Calculated properties

When a (101)-oriented slab of NiFe (approximately 8 Å thick) is calculated with PBE, the average DOS within approximately ±0.2 eV of the Fermi level is 0.928 states/eV per atom, the spin polarisation in the vicinity of the Fermi level is -63.88 % and the largest local magnetic moment (spin contribution) is 2.826 μB.
We ran PBE on an AuAg(10-11) slab [R-3m] (10.1 Å thick film) and found that its average DOS within approximately ±0.2 eV of the Fermi level is 0.275 states/eV per atom.
We ran r2SCAN on a TiNiSi2(100) slab [Pmn2_1] (5.7 Å thick film) and found that its average DOS within approximately ±0.2 eV of the Fermi level is 0.689 states/eV per atom.
When RuCoSi2 [P2_1] is calculated with PBEsol, the average DOS within approximately ±0.2 eV of the Fermi level is 0.598 states/eV per atom, the spin polarisation in the vicinity of the Fermi level is -12.56 % and the largest local magnetic moment (spin contribution) is 0.555 μB.
We ran PBEsol on the (11-20) surface of HfNbCN [P3m1] (7.7 Å film) and found that its average DOS within approximately ±0.2 eV of the Fermi level is 0.624 states/eV per atom.
We ran PBE on an IrCo2Ni(110) slab [Pmmm] (4.2 Å thick film) (remark: not the ground state) and found that its average DOS within approximately ±0.2 eV of the Fermi level is 1.476 states/eV per atom, its spin polarisation in the vicinity of the Fermi level is -49.92 % and its largest local magnetic moment (spin contribution) is 1.811 μB.
When a Li5Sn2(0001) slab [R-3m] (6.6 Å thick film) is calculated with r2SCAN, the average DOS within approximately ±0.2 eV of the Fermi level is 0.400 states/eV per atom.
When a (100)-oriented slab of ordered Ta0.8Nb0.2C (t_film ≈ 9 Å, surface ∥ parent {211}_cubic) is calculated with PBEsol, the average DOS within approximately ±0.2 eV of the Fermi level is 0.287 states/eV per atom.
When a PtCu5(10-10) slab [P-3m1] (4.5 Å thick film) is calculated with r2SCAN, the average DOS within approximately ±0.2 eV of the Fermi level is 0.404 states/eV per atom.
We ran PBE on a (100)-oriented slab of TiCu (ca. 8 Å thick, outermost copper exchanged for silver) and found that its average DOS within approximately ±0.2 eV of the Fermi level is 1.095 states/eV per atom.
When a B2 CoFe(110) slab [Pm-3m] (6.0 Å thick film) is calculated with PBE, the average DOS within approximately ±0.2 eV of the Fermi level is 0.782 states/eV per atom, the spin polarisation in the vicinity of the Fermi level is -54.59 % and the largest local magnetic moment (spin contribution) is 2.884 μB.
We ran PBEsol on a MoPt2-type VNi2(100) slab (6.3 Å thick film) and found that its average DOS within approximately ±0.2 eV of the Fermi level is 1.247 states/eV per atom.
We ran PBE on an IrCoNiSi6(100) slab [Imm2] (3.8 Å thick film) and found that its average DOS within approximately ±0.2 eV of the Fermi level is 0.528 states/eV per atom.
When AISe [P4/nmm] is calculated with PBE, the average DOS within approximately ±0.2 eV of the Fermi level is 0.289 states/eV per atom.
We ran PBEsol on an iron tetraboride(010) slab [Pnnm] (7.9 Å thick film) and found that its average DOS within approximately ±0.2 eV of the Fermi level is 0.331 states/eV per atom, its spin polarisation in the vicinity of the Fermi level is -17.74 % and its largest local magnetic moment (spin contribution) is 0.489 μB.
We ran PBE+D3(BJ) on a MgCu2SnSe4(100) slab [C2/m] (19.0 Å thick film) and found that its average DOS within approximately ±0.2 eV of the Fermi level is 0.321 states/eV per atom.